[transition-state theory on HSE06-D3(BJ)//r2SCAN+rVV10] amino-functionalized HfO2(001) (monoclinic phase, μ-NH2 coverage 3.8/nm², μ-OH coverage 3.8/nm²), reaction N-H* + Ru(tmm)(CO)3 → N-Ru(CO)3(tmm·H)* (Ru(tmm)(CO)3 = tricarbonyl(trimethylenemethane)ruthenium), supercell area 1.06 nm², p_gas = 10 Pa (remark: r2SCAN+rVV10 missed its lab check on sticking probabilities; a lower, reacted state exists; the slab has a lower form; with estimated vibrations): lg(k/s⁻¹) for the reaction starting from the adsorbed state, 250 °C = -1.5
[transition-state theory on rev-vdW-DF2//r2SCAN+rVV10] bare NiSi(010), in the setting Pnma, whose b is the shortest axis, bis(cyclopentadienyl)ruthenium adsorbed, 1.13 nm² cell, gas at 10 Pa (remark: not checked against measurements; the adsorbed molecule has a nearly broken bond; the slab has a lower form): log10(equilibrium coverage) of the molecularly adsorbed species at 250 °C, as a fraction of sites and with reactions neglected = 0.0
[transition-state theory on optB88-vdW//r2SCAN+rVV10] (2×1)-O/W(110) with 1/2 ML of O at 3-fold sites, MoOCl4 adsorbed, supercell area 1.13 nm², p_gas = 10 Pa (remark: not checked against measurements; a structure isn't fully relaxed; includes a rearrangement of the surface): log10(equilibrium coverage) of the molecularly adsorbed species at 250 °C, as a fraction of sites and with reactions neglected = 0.0
[r2SCAN+rVV10] amorphous WO3 with 4.1 OH per nm² (a model of tungsten's native oxide), reaction Ru(chd)(CO)3 → C9H7O3Ru* + H* (by C-H scission; Ru(chd)(CO)3 = tricarbonyl(1,3-cyclohexadiene)ruthenium), 1.46 nm² cell (remark: an unconfirmed saddle; one patch of a glass that a learned potential made): lower bound for the imaginary normal-mode frequency of the first-order saddle point = 1242 cm^-1
[r2SCAN+rVV10] hydroxylated hexagonal La2O3(0001), with 10.0 OH per nm², reaction MoF6 → MoF5* + F*, 1.20 nm² cell (remark: other bonds change too; the slab has a lower form; the surface has many forms, and lower ones may exist): Mo–O separation at the saddle point for the bond that forms = 1.75 Å, F–La separation at the saddle point for the bond that forms = 3.56 Å, dTS(Mo–F) of the bond cleaved in the reaction = 2.44 Å, lower bound for the imaginary normal-mode frequency of the first-order saddle point = 123 cm^-1, ΔE_ZPE of the transition state with respect to the isolated reactants = 0.06 eV
[transition-state theory on r2SCAN+rVV10] (2×2) oxygen-covered Ru(0001) surface (¼ ML in threefold hcp sites), tetrakis(dimethylamido)hafnium adsorbed on a full inhibitor layer of aniline (bound by aniline → C6H6N* + ½ H2; 4.0 per nm²), less one molecule per cell,, supercell area of 1.76 nm² (remark: not checked against measurements; with estimated vibrations): activation energy for molecular desorption from the Arrhenius equation at 250 °C = 1.07 eV, lg(A/s⁻¹) for desorption of the undissociated molecule, T = 250 °C = 19.1, log10 of the rate constant for non-dissociative desorption in s⁻¹ at 150 °C = 6.3, log10 of the rate constant for non-dissociative desorption in s⁻¹ at 250 °C = 8.8, log10 of the rate constant for non-dissociative desorption in s⁻¹ at 350 °C = 10.4
[rev-vdW-DF2//r2SCAN+rVV10] disordered RuO2 layer on Ru(0001), with 3.8 OH per nm² (a model of ruthenium's native oxide), dichlorobis(cyclopentadienyl)hafnium adsorbed, 1.57 nm² cell (remark: not checked against measurements; includes a rearrangement of the surface; its electronic state is in doubt; one patch of a glass that a learned potential made): adsorption energy of the intact molecule, negative when bound = -1.23 eV
[rev-vdW-DF2//r2SCAN+rVV10] bare (110) face of copper, reaction [C6H6N]* + MoCl5 → Cl* + [C6H6N]MoCl4* at a full inhibitor layer of aniline (bound by aniline → C6H6N* + ½ H2; 3.7 per nm²), supercell area of 1.08 nm² (remark: not checked against measurements): reaction energy from the separated reactants to the adsorbed products = -0.93 eV